At the MACE-MPA-0 (machine-learned potential) level, antiperovskite Fe2Ni2N [P4/mmm] shows a bulk modulus of 146 GPa.

At the PBEsol level, CaZrPd2Pb [Cmmm] shows a lattice constant a of 10.56 Å, a lattice constant b of 11.07 Å, a lattice constant c of 3.529 Å, a density of 8.882 g/cm³, a mean distance to the nearest neighbour of 2.799 Å and a shortest distance from Pb to its first shell of neighbours of 3.005 Å.

At the MS2 level, wurtzite copper monoiodide (+1% [0001] uniaxial strain) shows a calculated band gap of 1.44 eV. When unstrained CuI (sphalerite, F-43m) is measured, the band gap is 3.06 eV (298 K).

According to PBE, HfTi4N5 [Immm] (at 8 GPa) has a longest distance from Hf to its first shell of neighbours of 2.188 Å and a change in volume of -2.771 %.